When an In-for-Zn substitution (6-fold site) in ScZn2 (P63/mmc, No. 194) (1 in every 24 substituted) is calculated with HISS, the N(E) within ~0.4 eV of EF is 0.513 states/eV per atom.
When the (110) surface of Y3ScIr4 (P4/mmm) (11.6 Å film) is calculated with hybrid DFT (HSE06), the E_vac − EF is 3.69 eV.
When a 2D sheet of ordered In0.5Ga0.5Se0.75Te0.25 (Pm, No. 6) (2 monolayers) is calculated with rVV10, the cleavage energy Ecl is 0.34 J/m^2.
When In substituting for Ge in Zr5TaGe4 (P4/m) (1 in 12) is calculated with DFT-PBEsol, the substitutional energy is 1.96 eV.
When the (11-20) surface of Cd2SnS2Se (P3m1) (7.9 Å film) is calculated with WC, the theoretical Eg (direct) is 0.674 eV.
We ran hybrid DFT (HSE06) on a neutral Al-on-Fe antisite (next to 2 Al and 12 Fe) in Fe8Al (I4/mmm) (27-atom cell) and found that its N(E) within ~0.4 eV of EF is 0.359 states/eV per atom, its spin polarisation near the Fermi level is -37.85 % and its largest on-site spin moment is 3.034 Bohr magnetons.
When a neutral Al vacancy in a sheet of CuAlTe2 (36-atom cell) is calculated with DFT (LDA), the E_vac − EF is 4.86 eV.
We ran PBEsol+DMFT on a (001) thin film of CaMgS2 (thickness ≈ 8 Å, indices referred to the ordered cell, Cu substituted for the outermost Mg) and found that its largest persistent d-electron local moment in the paramagnet is 0.013 Bohr magnetons, its largest instantaneous d-shell magnetic moment is 0.305 Bohr magnetons and its quasi-particle mass in units of the bare band mass is 1.001.
We ran r2SCAN+SOC on a neutral N vacancy in Zr4BN3 (Pm-3m, No. 221) (32-atom supercell) and found that its N(E) within ~0.4 eV of EF is 0.289 states/eV per atom.
We ran SOGGA11 on a Cd-for-Zn substitution (site 1 of 5) in IrZn15 (P-6m2, No. 187) (1 in every 45 substituted) (remark: doubtful: it includes the strain energy of another functional's geometry) and found that its substitutional energy is 0.33 eV.
We ran mBEEF on the (100) K3OBr surface (P4/mbm, No. 127) (d_slab = 7.3 Å) and found that its ionization potential is 2.38 eV.
When FeCo3Pt (P21/m, No. 11) is calculated with DFT-PBEsol, the atomic volume is 11.6 A^3/atom.